First-principles data

Compound  System  Functional  Remark  Reaction entropy at 298 K and 1 bar [J/(mol K)]  Zero-point contribution to the reaction enthalpy [kJ/mol]
gas-phase reaction between SiHCl₃ and SiCl₃ yielding SiHCl₂ and SiCl₄ by abstraction  -  ωB97X-D3(BJ)  -  -6.0  -2.0
gas-phase reaction of Rh(CH₂CHCH₂)(CO)₂ with H₂ giving the oxidative-addition product RhH₂(CH₂CHCH₂)(CO)₂  -  ωB97X-D3(BJ)  a species has a lower, rearranged form  -117.5  17.7
gas-phase reaction MoO2Cl2 + C6H5OH → MoO2(OC6H5)Cl + HCl  second reactant: a molecular model of a phenolic hydroxyl; surface modeled: an oxidised carbon mask, or a resist  ωB97X-D3(BJ)  -  -19.6  -12.1
the gas-phase reaction Hf(MeCp)2(CH3)2 + SiH3OH → Hf(OSiH3)(MeCp)(CH3)2 + MeCpH  second reactant: a molecular model of a lone silanol, in its smallest model; surface modeled: silica; MeCpH: 1-methylcyclopentadiene  ωB97X-D3(BJ)  -  59.0  -7.3
gas-phase abstraction TiCpCl3 + CH3 → TiCpCl2 + CH3Cl  -  ωB97X-D3(BJ)  -  9.4  15.5
gas-phase silylation reaction NbCl₅ + SiH₄ → Nb(SiH₃)Cl₄ + HCl  -  ωB97X-D3(BJ)  -  22.0  -1.6
gas-phase oxidative addition Ru(cymene) + SiH4 → RuH(cymene)(SiH3)  cymene: p-cymene  ωB97X-D3(BJ) (ωB97X-V for some structures)  -  -166.6  8.7
homogeneous gas reaction in which TaF₅ and AlH₃ swap ligands to yield TaHF₄ and AlH₂F  -  ωB97X-D3(BJ)  -  23.8  5.6
the gas-phase oxidative addition RhCp(CO) + HCl → RhHCpCl(CO)  -  ωB97X-D3(BJ)  -  -149.5  13.1
vapor-phase reaction of (acetylacetonato)(1,5-cyclooctadiene)iridium with Si₂H₆ yielding Ir(SiH₃)₂(acac)(cod)  acac: acetylacetonate, cod: 1,5-cyclooctadiene  ωB97X-D3(BJ)  -  -176.1  10.7
gas-phase oxidative addition Ru(chd)(CO)2 + HCl → RuH(chd)Cl(CO)2  chd: 1,3-cyclohexadiene  ωB97X-D3(BJ)  the path may end in a higher isomer of the product  -155.7  10.4
the gas-phase reaction Al(CH3CH(CH3)O)(CH3)2 + Si(OH)3(Si(OH)3) → Al(Si(OH)3)(CH3)2 + Si(OH)3(OCH(CH3)2)  second reactant: a molecular model of an oxygen vacancy, which is an Si-Si bond; surface modeled: silica  ωB97X-D3(BJ)  the pair has a much lower bound form, so the molecule may stay on the site instead  14.0  -0.7
ligand-exchange reaction HfCl₄ + Al(N(CH₃)₂)3 → Hf(N(CH₃)₂)Cl₃ + Al(N(CH₃)₂)2Cl in the gas phase  -  ωB97X-D3(BJ)  -  35.2  0.3
gas-phase protolysis Pt(CH3)2(cod) + HCl → Pt(CH3)(cod)Cl + CH4  cod: 1,5-cyclooctadiene  ωB97X-D3(BJ)  -  -0.5  9.0
gas-phase reaction Ru(tmm)(CO)2 + Si(NH2)(OSiH3)3 → RuH(NHSi(OSiH3)3)(tmm)(CO)2  second reactant: a molecular model of an amino group on oxide; surface modeled: silicon oxynitride; tmm: trimethylenemethane  ωB97X-D3(BJ)  the pair has a much lower bound form, so the molecule may stay on the site instead; a species has a lower, rearranged form; a species is a high-lying triplet, not what would really form  -191.3  -11.6
the gas-phase oxidative addition Ni(CO)3 + SiH2Cl2 → NiH(SiHCl2)(CO)3  -  ωB97X-D3(BJ)  the bond is only partly broken in the product  -155.0  4.1
the gas-phase silylation MoI4 + SiH4 → Mo(SiH3)I3 + HI  -  ωB97X-D3(BJ)  -  21.0  -3.8
the gas-phase protolysis TiF4 + HCl → TiClF3 + HF  -  ωB97X-D3(BJ)  -  9.4  4.3
gas-phase abstraction Ni(acac)2 + OH → Ni(CH3C(O)CHC(CH2)O)(acac) + H2O  acac: acetylacetonate  ωB97X-D3(BJ)  a ground state's spin is unsure  4.9  -1.4
gas-phase silylation reaction MoOF₄ + Si₂H₆ → MoO(SiH₃)F₃ + SiH₃F  -  ωB97X-D3(BJ)  -  17.2  1.9
homogeneous gas reaction in which InCl₃ and SiH₂Cl₂ swap ligands to yield InHCl₂ and SiHCl₃  -  ωB97X-D3(BJ)  -  3.1  -3.6
homogeneous gas reaction in which Zn(C₂H₅)₂ and AlI₃ swap ligands to yield Zn(C₂H₅)I and Al(C₂H₅)I₂  -  ωB97X-D3(BJ)  -  10.7  1.2
gas-phase silylation reaction ScCl₃ + SiHCl₃ → Sc(SiCl₃)Cl₂ + HCl  -  ωB97X-D3(BJ)  -  -6.5  -7.3
homogeneous gas reaction in which MoOCl₃ and SiH(CH₃)₃ swap ligands to yield MoH(O)Cl₂ and SiCl(CH₃)₃  -  ωB97X-D3(BJ)  -  -2.4  -1.3